Simulation summary

| Formula | Symmetry | Method | CBM effective mass [m₀] |
|---|---|---|---|
| rhombohedral YLuO3 | R-3c | WC | 0.45 |